DFT results

DD-RSH-CAM predicts that a S-on-Sb antisite defect in RhSbS3 [#62] (remark: further charges may be stable) has a (+/-) charge transition level above the VBM of 0.09 eV and a (+/-) charge transition level below the CBM of 1.08 eV. r2SCAN with HSE06 band edges predicts that Nb on Hf's site in Na5Hf2F13 [C2/m] has a (+/0) charge transition level above the VBM of 5.50 eV, a (+/0) charge transition level below the CBM of 3.52 eV and a (0/-) charge transition level below the CBM of 1.90 eV. HSE gives Co replacing Ge in Ge3TeSe2 [#156] (site 1b at 1/3 2/3 0.32) a (0/-) charge transition level above the VBM of 0.35 eV and a (0/-) charge transition level below the CBM of 0.35 eV. r2SCAN with HSE06 band edges predicts that Ni replacing Sc in Y3ScO6 [#36] has a (3+/2+) charge transition level above the VBM of 0.07 eV. r2SCAN+rVV10 with HSE06 band edges predicts that Li replacing Mo in 2H-moly disulfide [#194] has a (2-/3-) charge transition level above the VBM of 1.43 eV and a (2-/3-) charge transition level below the CBM of 0.04 eV. r2SCAN with HSE06 band edges gives a N self-interstitial in BaZrN2 [#129] (remark: further charges may be stable) a (3+/2+) charge transition level above the VBM of 0.05 eV, a (3+/2+) charge transition level below the CBM of 2.02 eV and a (2+/+) charge transition level above the VBM of 0.20 eV. HSE predicts that N on Sn's site in half-Heusler ScAuSn [F-43m] has a (0/-) charge transition level above the VBM of 0.03 eV and a (0/-) charge transition level below the CBM of 0.28 eV. r2SCAN with HSE06 band edges predicts that N replacing O in barium orthovanadate (Ba3V2O8) [#166] (site 6c at 0 0 0.33) has a (+/-) charge transition level above the VBM of 2.36 eV and a (+/-) charge transition level below the CBM of 3.02 eV. HSE gives interstitial H in rhodium(III) fluoride (RhF3) [#167] a (0/-) charge transition level above the VBM of 2.53 eV and a (0/-) charge transition level below the CBM of 0.62 eV. DD-RSH-CAM predicts that Mn replacing Cu in CuCdGaS3 [#8] (remark: further charges may be stable) has a (2+/+) charge transition level above the VBM of 1.00 eV and a (2+/+) charge transition level below the CBM of 1.01 eV. r2SCAN with HSE06 band edges gives Br on Se's site in chalcopyrite AgAlSe2 [I-42d] (remark: further charges may be stable) a (+/-) charge transition level above the VBM of 2.25 eV and a (+/-) charge transition level below the CBM of 0.05 eV. DD-RSH-CAM predicts that a vacancy on the P sublattice in Ga2SbP [#122] (remark: further charges may be stable) has a (+/-) charge transition level above the VBM of 0.45 eV, a (+/-) charge transition level below the CBM of 1.19 eV, a (-/2-) charge transition level above the VBM of 1.53 eV, a (-/2-) charge transition level below the CBM of 0.11 eV, a (2-/3-) charge transition level above the VBM of 1.54 eV and a (2-/3-) charge transition level below the CBM of 0.09 eV. r2SCAN+rVV10 with HSE06 band edges gives Mn replacing Si in silicon(IV) selenide (SiSe2) [#14] (site 4e at 0.34 0.15 0.72) a (+/0) charge transition level above the VBM of 0.30 eV and a (+/0) charge transition level below the CBM of 2.79 eV. r²SCAN predicts that interstitial B in melt-quenched amorphous O66.67Ti33.33 (mean over sites) (remark: the same calculation in HSE06 failed its lab check; a learned potential made the glass) has a (3+/2+) charge transition level above the VBM of 2.70 eV, a (2+/+) charge transition level above the VBM of 2.86 eV and a (3+/+) charge transition level above the VBM of 2.77 eV. DD-RSH-CAM gives Zr on La's site in LaMg3Bi3 [R-3] a (+/0) charge transition level above the VBM of 0.38 eV, a (+/0) charge transition level below the CBM of 0.56 eV, a (0/-) charge transition level above the VBM of 0.83 eV and a (0/-) charge transition level below the CBM of 0.11 eV. r2SCAN with HSE06 band edges gives a Sc self-interstitial in ScWN3 [#161] (remark: further charges may be stable) a (3+/+) charge transition level above the VBM of 1.92 eV and a (3+/+) charge transition level below the CBM of 0.52 eV. HSE gives Te vacancy in BaGaAlTe4 [P4/nbm] (remark: further charges may be stable) a (2+/+) charge transition level above the VBM of 0.73 eV, a (2+/+) charge transition level below the CBM of 0.94 eV, a (+/0) charge transition level above the VBM of 0.82 eV and a (+/0) charge transition level below the CBM of 0.84 eV. HSE predicts that P on S's site in chalcopyrite AgAlS2 [I-42d] has a (+/0) charge transition level above the VBM of 0.22 eV. r²SCAN gives Ca replacing La complexed with a vacancy on the Al sublattice in rhombohedral lanthanum aluminium oxide [#167] (remark: the host may rearrange around Ca_La–v_Al(0); a level of Ca_La–v_Al may be missing) a (0/4-) charge transition level above the VBM of 0.62 eV. r2SCAN with HSE06 band edges predicts that a Nb self-interstitial in monoclinic indium orthoniobate has a (2+/+) charge transition level above the VBM of 3.58 eV, a (2+/+) charge transition level below the CBM of 1.23 eV, a (+/0) charge transition level above the VBM of 4.06 eV, a (+/0) charge transition level below the CBM of 0.74 eV, a (0/-) charge transition level above the VBM of 4.28 eV and a (0/-) charge transition level below the CBM of 0.53 eV. HSE gives O on As's site in SrCuAs [P63/mmc] a (+/0) charge transition level above the VBM of 0.01 eV, a (+/0) charge transition level below the CBM of 0.53 eV, a (0/-) charge transition level above the VBM of 0.33 eV and a (0/-) charge transition level below the CBM of 0.21 eV. r2SCAN with HSE06 band edges predicts that Mn on Zr's site in ZrO2 [P42/nmc] has a (+/0) charge transition level above the VBM of 1.38 eV, a (+/0) charge transition level below the CBM of 4.33 eV, a (0/-) charge transition level above the VBM of 2.62 eV, a (0/-) charge transition level below the CBM of 3.08 eV, a (-/2-) charge transition level above the VBM of 3.01 eV and a (-/2-) charge transition level below the CBM of 2.69 eV. HSE predicts that interstitial H in Cu2HgSiSe4 [Pmn21] has a (+/-) charge transition level above the VBM of 0.80 eV and a (+/-) charge transition level below the CBM of 0.25 eV. HSE gives a Sb-on-Cd antisite defect in chalcopyrite CdSiSb2 a (2+/+) charge transition level above the VBM of 0.06 eV, a (2+/+) charge transition level below the CBM of 0.88 eV, a (+/-) charge transition level above the VBM of 0.69 eV and a (+/-) charge transition level below the CBM of 0.24 eV. HSE predicts that a vacancy on the Se sublattice in bismuth copper selenium oxide (BiCuOSe) [#129] (remark: further charges may be stable) has a (2+/0) charge transition level above the VBM of 0.74 eV and a (2+/0) charge transition level below the CBM of 0.39 eV. HSE predicts that Ba replacing Hf complexed with C replacing O in m-hafnium(IV) oxide (remark: Ba_Hf–C_O(-2) is lower with its parts further apart) has a (2-/4-) charge transition level above the VBM of 4.55 eV and a (2-/4-) charge transition level below the CBM of 1.17 eV. DD-RSH-CAM gives interstitial H in Cu3POSe3 [Cm] a (+/-) charge transition level above the VBM of 1.14 eV and a (+/-) charge transition level below the CBM of 0.58 eV. r2SCAN with HSE06 band edges gives Mn on Nb's site in Ba2AlNbO6 [Fm-3m] a (2+/+) charge transition level above the VBM of 0.56 eV, a (+/0) charge transition level above the VBM of 0.77 eV, a (+/0) charge transition level below the CBM of 3.72 eV, a (0/-) charge transition level above the VBM of 1.04 eV and a (0/-) charge transition level below the CBM of 3.44 eV. HSE gives a vacancy on the Ge sublattice in B20 RuGe (remark: further charges may be stable) a (-/2-) charge transition level above the VBM of 0.17 eV and a (-/2-) charge transition level below the CBM of 0.44 eV. r2SCAN+rVV10 with HSE06 band edges gives Al on Ti's site in α-TiNBr [Pmmn] a (3+/-) charge transition level above the VBM of 0.45 eV and a (3+/-) charge transition level below the CBM of 1.15 eV. HSE gives interstitial Ni in melt-quenched amorphous La40O60 (mean over sites) (remark: this method failed its lab check; a learned potential made the glass; the carrier often lies away from the defect) a (4+/3+) charge transition level above the VBM of 1.09 eV, a (4+/3+) charge transition level below the CBM of 3.68 eV, a (4+/2+) charge transition level above the VBM of 1.05 eV and a (4+/2+) charge transition level below the CBM of 3.72 eV. DD-RSH-CAM gives Sb on Al's site in Al2SbAs [I-42d] a (+/0) charge transition level above the VBM of 1.08 eV and a (+/0) charge transition level below the CBM of 0.83 eV.